First-principles data

compound, case, method, remark, "core-level Cu 2p3/2 binding energy (from the Fermi level, calibrated to one measured line) [eV]", core-level Cu 2p3/2 binding-energy shift (relative to the substrate's own line) [eV]
clean Cu(111), "surface Cu atom (bonded to 9 Cu, and to C and Co of the adsorbate; 0.1 Å above the adsorbate-free surface's top heavy atom; one of 6 alike) beside reacted Co2(CO)8 (split into 2 × C4CoO4 (on Cu)), adsorption density 1.14 nm⁻²", PBEsol ΔSCF on r²SCAN+rVV10 geometries, "its lab check passed, but had no case like this; other products may be lower", 933.03, 0.22